DFT results

MnC6N6H8O2 (space group C2/m, monoclinic), neutral vacancy on the hydrogen sublattice (site 3 of 3), 46-atom supercell by rVV10 => net spin magnetic moment per cell 11 μB, maximum spin magnetic moment on a single atom 4.295 μB
Sr4AuN2I (space group R-3m, rhombohedral), iodine-site selenium, 1/4 substitution by r²SCAN+D4 => net spin magnetic moment per cell 1 μB, maximum spin magnetic moment on a single atom 0.251 μB
orthorhombic FeSi2, silicon-site copper (site 1 of 2), 1/16 substitution by BEEF-vdW (remark: doubtful: the moment doesn't fit the electron count, so bands are partly filled on this k-mesh) => net spin magnetic moment per cell 2.029 μB, maximum spin magnetic moment on a single atom 0.901 μB
indium gallium aluminum arsenide (In2GaAl2As5) (space group Imm2, orthorhombic), neutral aluminum on the arsenic site (site 1 of 5), 30-atom supercell by DFT-PBEsol (remark: doubtful: the moment doesn't fit the electron count, so bands are partly filled on this k-mesh) => net spin magnetic moment per cell 0.793 μB, maximum spin magnetic moment on a single atom 0.114 μB
sodium scandium indium chloride (NaScIn2Cl6) (space group R3, rhombohedral), chlorine-site tellurium (next to 1 Na and 1 Sc), 1/18 substitution by DFT-PBEsol (remark: doubtful) => net spin magnetic moment per cell 0.111 μB, maximum spin magnetic moment on a single atom 0.033 μB
lithium cadmium phosphide (Li4CdP2) (space group R-3m, rhombohedral), neutral phosphorus on the cadmium site, 28-atom supercell by SCAN => net spin magnetic moment per cell 1 μB, maximum spin magnetic moment on a single atom 0.171 μB
ScInF4 (space group P-1), Ti substituting for Sc, 1 in 6 by DFT-PBEsol (remark: doubtful: it relaxed to a cell whose proportions differ from the given one's by over 8%) => net spin magnetic moment per cell 1 μB, maximum spin magnetic moment on a single atom 0.715 μB
CaGa2SiN4 (space group I-42m), neutral N interstitial, 32-atom cell by DFT (LDA) => net spin magnetic moment per cell 1 μB, maximum spin magnetic moment on a single atom 0.568 μB
Rb2SrCdAs2 (space group P-4m2), Li substituting for Cd, 1 in 4 by SOGGA => net spin magnetic moment per cell 1 μB, maximum spin magnetic moment on a single atom 0.075 μB
In2Si2O7 (space group C2/m, monoclinic), silicon-site tungsten, 1/6 substitution by DFT (LDA) (remark: doubtful: the moment doesn't fit the electron count, so bands are partly filled on this k-mesh) => net spin magnetic moment per cell 1.441 μB, maximum spin magnetic moment on a single atom 0.924 μB
stannite-type Cu2HgGeS4, mercury-site nickel, 1/4 substitution by r²SCAN+rVV10 (remark: doubtful: the moment doesn't fit the electron count, so bands are partly filled on this k-mesh) => net spin magnetic moment per cell 1.479 μB, maximum spin magnetic moment on a single atom 1.042 μB
Mo2STe3 (space group P-6m2, hexagonal), neutral sulfur on the molybdenum site (site 2 of 3), 36-atom supercell by r²SCAN+rVV10 (remark: doubtful) => net spin magnetic moment per cell 0.107 μB, maximum spin magnetic moment on a single atom 0.022 μB
Ba3MnSn2O9 (space group P-3m1), Nb substituting for Sn, 1 in 4 by WC => net spin magnetic moment per cell 7 μB, maximum spin magnetic moment on a single atom 3.105 μB
tetragonal ZrO2, zirconium-site molybdenum, 1/8 substitution by PBEsol+U+SOC => net spin magnetic moment per cell 1.998 μB, maximum spin magnetic moment on a single atom 1.820 μB, highest atom-resolved orbital moment m_L in absolute value 0.084 μB
Al2B2P3Sb (space group R3m, rhombohedral), neutral vacancy on the phosphorus sublattice (site 3 of 3), 32-atom supercell by DFT-PBEsol (remark: doubtful: the moment doesn't fit the electron count, so bands are partly filled on this k-mesh) => net spin magnetic moment per cell 0.780 μB, maximum spin magnetic moment on a single atom 0.242 μB
Ca2Sb2O7 (space group Imma), P substituting for O (2-fold site), 1 in 28 by DFT (LDA) => net spin magnetic moment per cell 1 μB, maximum spin magnetic moment on a single atom 0.767 μB
LiLa2FeO6 (space group R-3), Mg substituting for Fe, 1 in 4 by DFT (r2SCAN) (remark: not the ground state) => net spin magnetic moment per cell 6 μB, maximum spin magnetic moment on a single atom 2.482 μB
Al3P2As (space group P21), Si substituting for P (site 2 of 2), 1 in 16 by DFT (r2SCAN) (remark: doubtful) => net spin magnetic moment per cell 0.250 μB, maximum spin magnetic moment on a single atom 0.059 μB
KNiAu3C6N6 (space group P312), Ge substituting for C, 1 in 12 by DFT (r2SCAN) => net spin magnetic moment per cell 4 μB, maximum spin magnetic moment on a single atom 1.697 μB
tin nickel fluoride (Sn2NiF6), nickel-site platinum in a sheet, 1/4 substitution by LDA+U (remark: doubtful: a missing or small moment may come from starting with too little spin, or none) => net spin magnetic moment per cell 4 μB
Gd3InO6 (space group Cmc21), neutral Gd interstitial, 40-atom cell by DFT-PBEsol => net spin magnetic moment per cell 90 μB, maximum spin magnetic moment on a single atom 6.844 μB
Ag2Cr2O7 (space group C2/m), Co substituting for Ag, 1 in 6 by r²SCAN+rVV10 => net spin magnetic moment per cell 4 μB, maximum spin magnetic moment on a single atom 2.553 μB
manganese selenide (MnSe) (space group Amm2, orthorhombic), selenium-site antimony (5-fold site), 1/12 substitution by PBEsol+U => net spin magnetic moment per cell 0.956 μB, maximum spin magnetic moment on a single atom 4.482 μB
monoclinic La2MnNiO6, neutral vacancy on the oxygen sublattice (site 1 of 3), 40-atom supercell by DFT (r2SCAN) => net spin magnetic moment per cell 20 μB, maximum spin magnetic moment on a single atom 3.225 μB